Calculations on a (1 1 1)-oriented cubic Ca₂H₆Os surface [Fm-3m, #225] (16.5 Å thick film) with PBE0@PBE yield an electron affinity χ of 0.57 eV.